[HSE06] L12 AlPt3 (remark: without LO-TO splitting): highest phonon wavenumber at q = 0 (without LO–TO splitting) = 217 cm-1
[PBEsol] RuRb2ClBr5 [I4mm], on the lattice of Cs2RuClBr5 (remark: without LO-TO splitting): highest phonon wavenumber at q = 0 (without LO–TO splitting) = 301 cm-1
[SevenNet-0+D3(BJ) (machine-learned potential)] NaH2I [P21/m] (remark: without LO-TO splitting): highest phonon wavenumber at q = 0 (without LO–TO splitting) = 4187 cm-1
[PET-OMat-S+D3(BJ) (machine-learned potential)] SnTeSe4 [C2/m] (remark: without LO-TO splitting): highest phonon wavenumber at q = 0 (without LO–TO splitting) = 238 cm-1
[BEEF-vdW] InBiO2 [P63/mmc], -3.6% biaxial strain in the (11-20) plane (remark: without LO-TO splitting): highest phonon wavenumber at q = 0 (without LO–TO splitting) = 531 cm-1
[EAM (force field)] ordered TaW0.5Mo0.5 [Fm-3m] (remark: without LO-TO splitting): highest phonon wavenumber at q = 0 (without LO–TO splitting) = 213 cm-1
[LDA] rhombohedral bismuth selenide, +2.4% uniaxial strain along [11-20], other dimensions held (remark: without LO-TO splitting): highest phonon wavenumber at q = 0 (without LO–TO splitting) = 175 cm-1; vs experimental value: unstrained Bi2Se3 (R-3m): highest zone-centre phonon = 180 cm⁻¹ (bulk A1g(2) mode, cooled in He-flow cryostat, Raman scattering)
[PET-MAD-S 1.6 (machine-learned potential)] In2PdHf [P4/mmm] (remark: without LO-TO splitting): highest phonon wavenumber at q = 0 (without LO–TO splitting) = 151 cm-1